1. Si(111), with one H on each top Si atom, etch step (*Si)GeI3 + HCl(g) → *SiH + GeI3Cl(g) (HCl breaking the last Ge-Si back bond), 1.15 nm² cell: r²SCAN+rVV10 r(Si–H) for the newly formed bond, product 1.50 Å